Simulation summary

We ran r2SCAN meta-GGA on tetragonal Mn2SrAsP (I4mm) and found that its average spin moment per Mn atom including induced moments is 4.32 μ_B. When AlCrV2O6 (R3) is calculated with r2SCAN meta-GGA, the average spin moment per Cr atom including induced moments is 2.81 μ_B. We ran r2SCAN meta-GGA on tetragonal Al2FeMo (P4/mmm) (remark: With all its spins parallel, the crystal lies 38 meV per spin above this order in r2SCAN, which is far more than in the model. So its spins don't follow the model, and none of these values can be relied on) and found that its average spin moment per Fe atom including induced moments is 2.32 μ_B. When Tl2CuCoO4 (Fddd) is calculated with r2SCAN+U+rVV10, the average spin moment per Co atom including induced moments is 2 μ_B. When Ti2Cr (Cmcm) is calculated with r2SCAN meta-GGA (remark: With all its spins parallel, the crystal lies 50 meV per spin above this order in r2SCAN, which is far less than in the model. So its spins don't follow the model, and none of these values can be relied on), the average spin moment per Cr atom including induced moments is 2.59 μ_B. We ran r2SCAN+U on tetragonal InEu (P4/mmm) and found that its average spin moment per Eu atom including induced moments is 7.21 μ_B. We ran r2SCAN meta-GGA on K3RuO4F (I4/mcm) and found that its average spin moment per Ru atom including induced moments is 2 μ_B. We ran r2SCAN meta-GGA on orthorhombic Al4FeMg (Pmma) and found that its average spin moment per Fe atom including induced moments is 0.94 μ_B. We ran r2SCAN meta-GGA on K3ReClF6 (P4/mbm) and found that its average spin moment per Re atom including induced moments is 3 μ_B. We ran r2SCAN meta-GGA on monoclinic FeTlS2 (C2/m) and found that its average spin moment per Fe atom including induced moments is 3.98 μ_B. When monoclinic Ga2CoF9 (C2/m) is calculated with r2SCAN+U, the average spin moment per Co atom including induced moments is 4 μ_B. When Cs3NaMnCl6 (R-3c) is calculated with r2SCAN+U+rVV10, the average spin moment per Mn atom including induced moments is 5 μ_B. We ran r2SCAN meta-GGA on rhombohedral RuZnLa2O6 (R-3) and found that its average spin moment per Ru atom including induced moments is 2 μ_B. We ran r2SCAN+U+rVV10 on tetragonal NiCs2O2 (I4/mmm) and found that its average spin moment per Ni atom including induced moments is 2 μ_B. When triclinic CrZnP2O7 (P-1) is calculated with r2SCAN+U, the average spin moment per Cr atom including induced moments is 4 μ_B. We ran r2SCAN+U on orthorhombic PdCoRb2O4 (Amm2) and found that its average spin moment per Co atom including induced moments is 3 μ_B. When monoclinic Gd2Te4O11 (C2/c) is calculated with r2SCAN meta-GGA, the average spin moment per Gd atom including induced moments is 7 μ_B. When hexagonal Gd2O2Se (gadolinium oxyselenide) (P6_3/mmc) is calculated with r2SCAN meta-GGA, the average spin moment per Gd atom including induced moments is 7 μ_B. When monoclinic Co2Sr2Ge2N (C2/m) is calculated with r2SCAN meta-GGA (remark: With all its spins parallel, the crystal lies 11 meV per spin above this order in r2SCAN, which is far less than in the model. So its spins don't follow the model, and none of these values can be relied on), the average spin moment per Co atom including induced moments is 1.38 μ_B. We ran r2SCAN+rVV10 on triclinic RuAg2Cl6 (P-1) and found that its average spin moment per Ru atom including induced moments is 2 μ_B. We ran r2SCAN meta-GGA on tetragonal GaV (P4/mmm) (remark: With all its spins parallel, the crystal lies 93 meV per spin above this order in r2SCAN, which is far less than in the model. So its spins don't follow the model, and none of these values can be relied on) and found that its average spin moment per V atom including induced moments is 1.82 μ_B. When Cs2WBr2Cl4 (I4/mmm) is calculated with r2SCAN+U+rVV10, the average spin moment per W atom including induced moments is 2 μ_B. When monoclinic V2ThO6 (C2/m) is calculated with r2SCAN+U, the average spin moment per V atom including induced moments is 1 μ_B. We ran r2SCAN meta-GGA on orthorhombic Fe2Na3Se4 (Pnma) and found that its average spin moment per Fe atom including induced moments is 4.19 μ_B. When tetragonal VIn4Cl6 (P4/mnc) is calculated with r2SCAN+U+rVV10, the average spin moment per V atom including induced moments is 3 μ_B. We ran r2SCAN meta-GGA on trigonal Cu2V2Ca3P4 (P-3m1) (remark: With all its spins parallel, the crystal lies 95 meV per spin above this order in r2SCAN, which is far less than in the model. So its spins don't follow the model, and none of these values can be relied on) and found that its average spin moment per V atom including induced moments is 1.74 μ_B. When Rb3FeS3 (P21/c) is calculated with r2SCAN meta-GGA, the average spin moment per Fe atom including induced moments is 4.72 μ_B. We ran r2SCAN meta-GGA on Sr4Fe3InO12 (Im-3m) and found that its average spin moment per Fe atom including induced moments is 3.65 μ_B. We ran r2SCAN+rVV10 on orthorhombic CuGd2RbSe4 (Cmcm) and found that its average spin moment per Gd atom including induced moments is 7 μ_B. We ran r2SCAN+U on tetragonal RhNiSr2O6 (I4/m) and found that its average spin moment per Ni atom including induced moments is 2 μ_B and its average spin moment per Rh atom including induced moments is 3 μ_B. When tetragonal LuAg2NaF8 (I422) is calculated with r2SCAN meta-GGA, the average spin moment per Ag atom including induced moments is 1 μ_B. We ran r2SCAN meta-GGA on rhombohedral MnCoN2 (R3m) and found that its average spin moment per Co atom including induced moments is 2.29 μ_B and its average spin moment per Mn atom including induced moments is 2.29 μ_B.